NbTaAsP in Pc, (010) slab, d_slab = 9.6 Å by r2SCAN -> average nearest-neighbor distance 2.504 angstrom, slab thickness between the outermost nuclei 8.870 angstrom, minimum atomic pair distance r_min 2.372 angstrom
NiPtV in Pmmm, (110) slab, d_slab = 4.3 Å by PBEsol -> average nearest-neighbor distance 2.418 angstrom, slab thickness between the outermost nuclei 2.114 angstrom, minimum atomic pair distance r_min 2.316 angstrom
WNbSi₄ in P2₁/m, (010) slab, d_slab = 9.1 Å by PBEsol -> average nearest-neighbor distance 2.565 angstrom, slab thickness between the outermost nuclei 6.995 angstrom, minimum atomic pair distance r_min 2.498 angstrom
C54 TiGe2 in Fddd, (001) surface, 4.4 Å film by PBE -> average nearest-neighbor distance 2.599 angstrom, slab thickness between the outermost nuclei 2.387 angstrom, minimum atomic pair distance r_min 2.599 angstrom
AlTi in P6̄m2, (112̄0) slab, d_slab = 8.5 Å by PBEsol -> average nearest-neighbor distance 2.718 angstrom, slab thickness between the outermost nuclei 7.007 angstrom, minimum atomic pair distance r_min 2.684 angstrom
3R-NbS₂, nanosheet, 1-layer slab by r2SCAN+D3(BJ) -> average nearest-neighbor distance 2.474 angstrom, height difference Δz between the highest and lowest atoms 3.103 angstrom, a-axis length 3.337 angstrom
ZrHfSr₂O₆ in I4/m, (100) slab, d_slab = 5.7 Å by PBEsol -> average nearest-neighbor distance 2.080 angstrom, slab thickness between the outermost nuclei 4.710 angstrom, minimum atomic pair distance r_min 1.912 angstrom
HgCaSb in P6̄2m, (101̄0) slab, d_slab = 6.9 Å by PBEsol -> average nearest-neighbor distance 3.075 angstrom, slab thickness between the outermost nuclei 5.277 angstrom, minimum atomic pair distance r_min 2.908 angstrom
Al₆VY in I4mm, (100) slab, d_slab = 8.0 Å by PBEsol -> average nearest-neighbor distance 2.695 angstrom, slab thickness between the outermost nuclei 7.074 angstrom, minimum atomic pair distance r_min 2.573 angstrom
Ca2SeTe in R3m, (11-20) surface, 9.5 Å film by r2SCAN -> average nearest-neighbor distance 2.840 angstrom, slab thickness between the outermost nuclei 7.871 angstrom, minimum atomic pair distance r_min 2.738 angstrom
IrRu₂ in C2/m, (001) slab, d_slab = 6.2 Å by PBE -> average nearest-neighbor distance 2.621 angstrom, slab thickness between the outermost nuclei 4.359 angstrom, minimum atomic pair distance r_min 2.612 angstrom
SnGeO₄, film with its surfaces parallel to the (100) planes, thickness ≈ 10 Å, indexed as {110} in the underlying tetragonal cell, Se substituted for the outermost O by PBEsol -> average nearest-neighbor distance 2.017 angstrom, height difference Δz between the highest and lowest atoms 10.95 angstrom, nearest-neighbour distance from a substitution site to the rest of the slab 2.628 angstrom
SnHfSe₄ in P2/m, nanosheet, 1-layer slab by PBE+D3(BJ) -> average nearest-neighbor distance 2.689 angstrom, height difference Δz between the highest and lowest atoms 3.205 angstrom, a-axis length 3.714 angstrom, lattice parameter b 6.694 angstrom
O3-CoLiO₂, (112̄0) slab, d_slab = 4.3 Å by PBE -> average nearest-neighbor distance 1.886 angstrom, slab thickness between the outermost nuclei 2.769 angstrom, minimum atomic pair distance r_min 1.809 angstrom
InAs, film with its surfaces parallel to the (110) planes, thickness of about 11 Å, with substitution of the outermost As by N by PBE -> average nearest-neighbor distance 2.401 angstrom, height difference Δz between the highest and lowest atoms 7.489 angstrom, nearest-neighbour distance from a substitution site to the rest of the slab 2.151 angstrom
C49-TiSi₂, (001) slab, d_slab = 8.9 Å by r2SCAN -> average nearest-neighbor distance 2.462 angstrom, slab thickness between the outermost nuclei 7.366 angstrom, minimum atomic pair distance r_min 2.345 angstrom